When CsLiHfO3 (Cmcm, No. 63) is calculated with HSE06 hybrid DFT, the calculated band gap is 5.99 eV. We ran r2SCAN+rVV10 on stannite CuZn2GaSe4 (I-42m) and found that its calculated band gap is 1.07 eV. We ran HSE06 hybrid DFT on KErBr4 (P2/c) (remark: 4f levels left out) and found that its calculated band gap is 5.58 eV. We ran HSE06 hybrid DFT on ThReO4(PO4) (I-4m2, No. 119) and found that its calculated band gap is 3.76 eV. When LiCuAl2Se4 (Pc) is calculated with HSE06 hybrid DFT, the calculated band gap is 3.06 eV. We ran r2SCAN meta-GGA on LiUO3 (Cmcm) and found that its calculated band gap is 0.52 eV. We ran r2SCAN meta-GGA on WCo3B2 (P6/mmm, No. 191) and found that its calculated band gap is 0.00 eV. We ran r2SCAN+U on Ac2MnPdO6 (Fm-3m, No. 225) and found that its calculated band gap is 0.55 eV. We ran HSE06 hybrid DFT on Ag2Ca(CO3)2 (R-3) and found that its calculated band gap is 3.29 eV. We ran HSEsol on Cs2HgGeTe4 (I-42m, No. 121) and found that its calculated band gap is 1.19 eV. When Cr3Ga (Pm-3n, No. 223) is calculated with r2SCAN meta-GGA, the calculated band gap is 0.00 eV. We ran DD-RSH-CAM with spin-orbit coupling on BiAl(BO3)2 (R-3) and found that its calculated band gap is 5.75 eV. We ran HSE06 hybrid DFT on Cu2Al2SeS3 (C2) and found that its calculated band gap is 2.88 eV. We ran HSE06+D3 on cubic perovskite TlMnCl3 (Pm-3m) and found that its calculated band gap is 5.02 eV. When VOF (Pmn21) is calculated with r2SCAN+U, the calculated band gap is 0.58 eV. When Ta4O7Cl5 (Pmmm) (start: HSE06) is calculated with GW (G0W0@HSE06), the calculated band gap is 2.88 eV.